Calculated properties

| crystal | space group | case | theory | remark | specific surface energy [J m⁻²] |
|---|---|---|---|---|---|
| AuAg2 | P-3m1 | (10-11) surface, 9.6 Å film | DFT-PBE | - | 0.7 |
| ZrGeO4 | Cmmm | (010) surface, 6.7 Å film | DFT-r2SCAN | - | 1.0 |
| MoN (molybdenum nitride) | P6_3/mmc, hexagonal | (10-10) face, d_slab = 12.3 Å | r2SCAN+D3(BJ)-ATM | - | 2.5 |
| (11-20)-oriented Sc2OSSe surface | P6_3mc, hexagonal | d_slab = 5.3 Å | DFT-PBEsol | - | 0.9 |
| (010)-oriented orthorhombic ZnGeN2 surface | Pna2_1, orthorhombic | d_slab = 6.4 Å | DFT-PBEsol | - | 1.8 |
| HfVO4 (hafnium vanadium oxide) | Cmmm, orthorhombic | (100) face, d_slab = 9.8 Å | DFT-PBEsol | - | 1.0 |
| (11-20)-oriented SnCSi6 surface | R3m, rhombohedral | d_slab = 7.5 Å | DFT-PBEsol | doubtful: it includes the strain energy of another functional's geometry | 0.9 |
| (11-20)-oriented ordered In0.5Ga0.5Sb surface | P3m1, trigonal | d_slab = 4.5 Å | DFT-PBEsol | - | 0.4 |